Simulation summary

Q: What does rev-vdW-DF2//r2SCAN+rVV10 give for the etch step (*O)SiF3 + HF(g) + H2O(g) → *OH + H2O(g) + SiF4(g) (HF breaking the last Si-O back bond, with H2O as the proton's relay; once the site has reacted with 2 HF) on α-quartz SiO2(10-10) surface with 7.6 vicinal Si-OH groups per nm² (1.31 nm² cell) (remark: not checked against measurements)?
A: The ΔE_ads of the co-adsorbed reactant pair (negative if favorable) is -1.26 eV, the reaction energy from separated reactants to separated products is -0.28 eV, the ΔE on going from isolated reactants to isolated products at the preferred site among those tested is -0.32 eV, the reaction energy before product desorption (relative to isolated reactants) is -0.75 eV and the desorption energy E_des of both gas-phase products is 0.47 eV.

Q: What does rev-vdW-DF2//r2SCAN+rVV10 give for the etch step (*N)SiCl3 + HCl(g) + H2O(g) → *NH + H2O(g) + SiCl4(g) (HCl breaking the last Si-N back bond, with H2O as the proton's relay; once the site has reacted with 2 HCl) on Cl/NH-terminated β-Si3N4(0001) (6.0 Cl/nm², 6.0 NH/nm²) (1.50 nm² cell) (remark: not checked against measurements; includes the strain of a crowded layer)?
A: The ΔE_ads of the co-adsorbed reactant pair (negative if favorable) is -0.61 eV, the reaction energy from separated reactants to separated products is -0.97 eV, the reaction energy before product desorption (relative to isolated reactants) is -1.81 eV and the desorption energy E_des of both gas-phase products is 0.84 eV.